Y-Ir-Ga compound YIr₄Ga₆ (P6̄m2) / r2SCAN / N(EF) including spin-orbit coupling: 0.42 per eV per atom
Ba3Sc2Bi4 (C2/m) / r²SCAN+rVV10 / N(EF) including spin-orbit coupling: 0.26 per eV per atom